First-principles data

Pca2_1 Hf0.5Zr0.5O2 (101) slab in vacuum (12 cation layers), Ps along c, interleaved Hf and Zr atomic layers, each surface carrying 3 H2O and the positive one donating 1 H⁺ to the negative one, counts per 37 Å² cell
functional: LDA on r2SCAN+rVV10 geometries
remark: not checked against measurements; some molecules are loosely bound and turn easily; sensitive to the arrangement of H
vacuum level difference between the polar faces (positive minus negative): -0.26 eV

amorphous mixed oxide of indium, gallium and zinc in the atomic proportions 5:1:3, O atom (bonded to 1 In, 1 Ga and 2 Zn; 3.82 Å from the defect) at interstitial H (charge -1; as H on metal; nearest metals In at 1.8 Å, Zn at 1.9 Å, In at 2.7 Å, Zn at 2.8 Å and Zn at 3.6 Å)
functional: LAK on r2SCAN geometries
remark: such values missed their lab check; a learned potential made the glass; usually not the lowest form at this charge; the sign means little, as η is near 1
¹⁷O QCC (C_Q): -2.27 MHz

gaseous In(O)Me⁺, doublet, cation of: methyloxoindium
functional: ωB97X-D3(BJ)
Hirshfeld charge of the indium atom: 1.06 e
Hirshfeld charge of the oxygen atom: -0.18 e
Hirshfeld fragment charge of the CH3 ligand: 0.11 e
integrated spin density on the In atom (Hirshfeld partitioning): 0.05
integrated spin density on the O atom (Hirshfeld partitioning): 0.97
sum of Hirshfeld atomic spin populations over the methyl ligand: -0.02

gallium zinc oxide (amorphous, 1 Ga per 2 Zn), O atom (bonded to 2 Ga and 1 Zn; 3.82 Å from the defect) at an O vacancy holding two H (charge +2; as one H on metal and a hydroxyl; the missing O was bonded to 2 Ga and 1 Zn; nearest metals Ga at 1.8 Å, Ga at 1.9 Å, Zn at 2.3 Å, Zn at 2.7 Å and Zn at 3.6 Å)
functional: DFT (r2SCAN)
remark: not checked against measurements; a learned potential made the glass; without the cell's charged background, about 0.2 eV higher per unit of positive charge; with the core hole its sign may differ
initial-state O 1s core-level binding energy shift relative to the O average in the defect-free film: 0.45 eV
initial-state chemical shift of the O 1s XPS binding energy from the same atom's defect-free value: 0.06 eV

gas-phase reaction e + NbF5(CO) → NbF4(CO) + F⁺ + 2e
functional: PBE0-D3(BJ)//ωB97X-D3(BJ)
remark: not checked against measurements
thermodynamic energy threshold E_thr at 0 K: 22.47 eV

scandium-doped wurtzite AlN (41.7% of cation sites), (0001) film, +2% biaxial strain, Al28Sc20N48 SQS cell, homogeneous polarization switching via the h-BN-like structure
functional: r2SCAN+rVV10
remark: not checked against measurements
polarization switching barrier: 66.8 meV per formula unit
end-point energy difference of the switching path (final minus initial) at fixed dopant arrangement: -2.0 meV per formula unit

wurtzite CoO(0001) with 5.7 bridging OH per nm² (a model of cobalt's native oxide) versus amorphous SiO2 with 4.1 OH per nm², initial uptake of tricarbonyl(trimethylenemethane)ruthenium after the inhibitor acetylacetone (enol) (100 Pa; a layer with a one-molecule gap in each cell wherever it stays), precursor pressure of 10 Pa
functional: transition-state theory on r2SCAN+rVV10 (no better than guessing on published processes)
remark: this method missed its lab check on sticking probabilities; first steps on ideal surfaces, not a film's selectivity; one patch of a glass that a learned potential made; the limits are for a further step that takes 1 s or no time; the reference surface relaxed to a lower form; the slab has a lower form; this approach missed its lab check on selectivity; uptake on oxidised Co may be too high
lower bound on log₁₀(r_Co,ox/r_SiO2) for oxidized Co at 250 °C: -1.0
lower bound on log₁₀(r_Co,ox/r_SiO2) for oxidized Co at 350 °C: -0.1
upper estimate of the log10 relative uptake rate, surface-oxidized Co versus SiO2, at 250 °C: 0.5
upper estimate of the log10 relative uptake rate, surface-oxidized Co versus SiO2, at 350 °C: 3.2

NH2/NH3-terminated AlN(0001) (3:1 ratio, all surface Al atoms capped), band of the Al-N stretch of NH3 bonded to Al (mixed with the motion of the slab's own bonds; wag of NH2 bonded to Al; 4 modes per cell), 1.0 nm² supercell
functional: r2SCAN+rVV10
remark: not checked against measurements; the slab has an unscreened polarization field
IR intensity per cell with the field normal to the surface: 4.0 km/mol

elementary step Ta(CH3)3Cl2* + * → Ta(CH3)3Cl* + Cl* on TaSi2(10-12) with Si termination
functional: RPBE//rev-vdW-DF2
remark: this method puts whole depositions too far uphill
surface reaction energy ΔE, each adsorbate in its own cell: -0.59 eV

amorphous SiO2 with 2.1 OSiMe3 and 2.1 OH per nm², C atom (in C2H4O2; bonded to 3 H and C) of reacted acetic acid (turned into C3H7O2 (with CH3 from the slab, on Si)), coverage 0.69 per nm²
functional: HSE06 ΔSCF on r2SCAN+rVV10 geometries
remark: its lab check passed, but had no case like this; one small patch, and a learned potential made the glass; the surface is metastable, as it has a lower form; other products may be lower
EB(C 1s) (adsorbate-free surface E_vac = 0, calibrated to one experimental line): 289.71 eV

gaseous Al(OiPr)3, name: triisopropoxoaluminium
functional: ωB97M-V//ωB97X-D3(BJ)
remark: not checked against measurements
IP_vert: 9.91 eV
adiabatic ionization potential: 9.14 eV
adiabatic electron affinity (EA_a): 0.03 eV
anion vertical electron detachment energy (VEDE): 1.36 eV

the reaction CCHCHCO* → CCHCHC* + O* on Rh(111) precovered with 6.0 O per nm², 1.01 nm² cell
functional: RPBE//rev-vdW-DF2
remark: not checked against measurements; the layer rearranges into a higher form than its reference, and a lower one may exist
surface reaction energy ΔE, each adsorbate in its own cell: 1.04 eV

the aqueous cleavage of the Si-N bond of Si(CH3)2(NH2)-NHSiH3 (a cluster model of SiCN) by HF, 3 further explicit waters, etchant at 1 mol/L, associative path
functional: B3LYP-D4/C-PCM
remark: this method missed its lab check; probably overstates the barrier, as another protonated group would leave first; ωB97M-V's Si-N barriers are far below those from measured etch rates
Gibbs free energy increase at 25 °C between the two points that define the ωB97M-V barrier: 52.5 kJ mol⁻¹

amorphous In-Ga-Zn oxide (In:Ga:Zn = 5:1:6), O atom (of those within 4 Å) whose 1s level changes most at an O vacancy holding one H (charge +1)
functional: r2SCAN ΔSCF
remark: not checked against measurements; a learned potential made the glass; some sites include a lasting rearrangement of the glass
O 1s XPS BE shift variability between sites (1 SD, n = 12): 0.33 eV

process e⁻ + FeF2(CO)2 → FeF2(CO)⁻ + CO (DEA, gas phase)
functional: ωB97M-V//ωB97X-D3(BJ)
remark: not checked against measurements; spin-contaminated
thermodynamic energy threshold E_thr at 0 K: -1.05 eV

Pca2_1 HfO2 (001) slab in vacuum (6 cation layers), polar axis along c, under +1.5% biaxial strain, 1 OH⁻ adsorbed on the positive surface and 1 H⁺ on the negative surface per 27 Å² cell
functional: r2SCAN+rVV10
remark: not checked against measurements
cation interlayer relaxation Δd_1,2 vs. bulk (counted from the P+ surface): -4.8 %
cation interlayer relaxation Δd_2,3 vs. bulk (counted from the P+ surface): -0.9 %
cation interlayer relaxation Δd_3,4 vs. bulk (counted from the P+ surface): -0.8 %
cation interlayer relaxation Δd_4,5 vs. bulk (counted from the P+ surface): 0.5 %
cation interlayer relaxation Δd_5,6 vs. bulk (counted from the P+ surface): -1.6 %

B replacing one Si atom near the interface of the SiO2/Si(001) stack after H addition, located in Si, interface 1 at a distance of 3.7 Å
functional: HISS
remark: one site in one model; not checked against measurements
dissociation energy to release a free H atom with the Fermi level at the VBM of Si (positive if bound): 2.67 eV
E_bind (isolated H atom reference, EF = EV + Eg/2 of Si, > 0 if bound): 1.96 eV
BE relative to gas-phase atomic H (EC − EF = 0 in Si, positive = favorable binding): 1.26 eV

*SiI2 → *SiI + *I on the Ni/Si-terminated NiSi(111) facet
functional: rev-vdW-DF2
remark: not checked against measurements; the surface itself rearranges; a bond is so stretched that an adsorbate may be little more than its pieces
surface reaction energy ΔE, each adsorbate in its own cell: -0.83 eV

polar orthorhombic (Pca21) ZrO2 with La on 6.25% of the cation sites, Si on 3.12% of the cation sites and compensating vacancies on 1.56% of the O sites, stress-free, one quasi-random Zr29La2SiO63 cell, uniform polarization reversal with oxygen crossing the cation planes, through Pbcm
functional: DFT (r2SCAN)
remark: the same calculation in r2SCAN+rVV10 missed its lab check; real films switch at far lower fields
ideal coercive field from the steepest point of the switching energy profile, forward: 18.5 MV/cm
homogeneous-switching coercive field from the path's steepest slope, backward: 21.4 MV/cm

Σ77 (8-23)[11-2] symmetric tilt grain boundary in CsCl-type IrAl
functional: LAK + Landauer transport
remark: the same calculation in r2SCAN missed its lab check on pure metals' clean boundaries; may not be converged
ASR (area-specific resistance): 7.63 fΩ m²
average electron reflection coefficient: 68.3 %
Landauer conductance per unit cross-sectional area: 0.08955 ×10¹⁵ S/m²

H atom transfer from adsorbed SiH2Br2 to the Si-terminated (112) surface of tetragonal WSi2, leaving SiHBr2*
functional: RPBE//rev-vdW-DF2
remark: not checked against measurements
surface reaction energy ΔE, each adsorbate in its own cell: -1.26 eV

NH2N adsorbed on Ir(211)
functional: rev-vdW-DF2
minimum bond length from adsorbed-species nitrogen to surface iridium: 1.95 Å
d_N–N of the adsorbed species: 1.31 Å
N–H bond length in the adsorbate: 1.02 Å

ZrO2:Al (Pca2₁, 12.5% cation-site substitution, 3.12% of O sites vacant for charge balance), stress-free, single Zr28Al4O62 special quasirandom structure, collective polarization reversal through the Pbcm intermediate with oxygen crossing the cation planes
functional: HSE06 on r2SCAN+rVV10 geometries
remark: not checked against measurements; the polar phase is strongly distorted
polarization switching barrier: 185.4 meV per formula unit

BN [F-43m], vacancy of B, charge 0, spin 3/2, about Td symmetry, nucleus: B with 4 N at 1.56 Å, 2.88 Å from the atom with the most spin, mean of 12 alike
functional: DD-PBE0 on HSE06 geometries
isotropic hyperfine parameter a for ¹¹B: -0.72 MHz
axial part b of the boron-11 hyperfine tensor (where A∥ = a + 2b): 0.31 MHz
e²qQ/h for ¹¹B: 0.01 MHz
atomic spin population (Voronoi partitioning): -0.002 electrons

F⁻-mediated aqueous-phase reaction of H2O with the silicon cluster model SiH2(SiH3)-SiH3 that breaks the Si–Si bond, microsolvated by 3 additional H2O, c(etchant) = 1 mol/L, direct path without an adduct
functional: LC-ωPBE-D3(BJ)/SMD//B3LYP-D4
remark: this method missed its lab check; rough, as its top isn't a saddle
effective activation Gibbs energy at 25 °C (maximum rise above the lowest preceding minimum, reactants included): 127.6 kJ mol⁻¹
log10 k (Eyring, per bond, k in s⁻¹, 25 °C, 1 M etchant): -9.6

gas-phase dissociative electron attachment e⁻ + CoCp(CO) → Co(CO) + Cp⁻
functional: CCSD(T)//ωB97X-D3(BJ)
remark: not checked against measurements; some of this molecule's thresholds have a large triples correction
thermodynamic energy threshold E_thr at 0 K: 2.38 eV

diamond cubic Si [Fd-3m], Al on Si's site next to interstitial Cr, charge +1, spin 2, about Cs symmetry, nucleus: Cr with 1 Al at 2.48 Å and 9 Si at 2.53 to 2.83 Å, part of the defect and with the most spin
functional: r2SCAN on HSE06 geometries
atomic spin population (Voronoi partitioning): 3.514 electrons

wurtzite AlN co-doped with Zn (8.33% of cation sites) and Hf (8.33% of cation sites), zero stress, one Al40Zn4Hf4N48 SQS supercell, coherent switching path through the planar layered-hexagonal structure
functional: r2SCAN+rVV10
remark: this method missed its lab check; real films switch at far lower fields
ideal coercive field from the steepest point of the switching energy profile, forward: 24.5 MV/cm
homogeneous-switching coercive field from the path's steepest slope, backward: 24.2 MV/cm

Rh single atom on a free-standing 1H-MoTe2 monolayer with a single O-for-Te substitution in the top Te layer
functional: HSE06+rVV10 on r2SCAN+rVV10 geometries
remark: not checked against measurements
penetration barrier through the sheet from the most stable site: 1.68 eV

amorphous InGaZnO4 quenched at 3 K/ps, O atom (bonded to 1 In and 2 Ga; to 3 Ga without the defect; 3.50 Å from the defect) at an O vacancy (charge 0; the missing O was bonded to 3 Ga; nearest metals Ga at 1.7 Å, Ga at 1.9 Å, Ga at 2.4 Å, Ga at 2.8 Å and Zn at 3.3 Å)
functional: HSE06 on r2SCAN geometries
remark: such values missed their lab check; a learned potential made the glass
¹⁷O QCC (C_Q): 4.93 MHz

the reaction CH3NH2* → CH2NH2* + H* on Ru(10-11)
functional: r2SCAN+rVV10//rev-vdW-DF2
remark: not checked against measurements
surface reaction energy ΔE, each adsorbate in its own cell: -0.54 eV

gaseous Fe(CO)5⁺, doublet, cation of: pentacarbonyliron
functional: ωB97X-D3(BJ)
Hirshfeld charge of the iron atom: 0.08 e
lowest CO ligand charge (Hirshfeld): 0.16 e
highest q_Hirshfeld among the carbonyl ligands: 0.19 e
integrated spin density on the Fe atom (Hirshfeld partitioning): 0.88
minimum stockholder (Hirshfeld) spin population summed over C and O of one carbonyl ligand: 0.01
highest Hirshfeld spin population on one carbonyl ligand: 0.03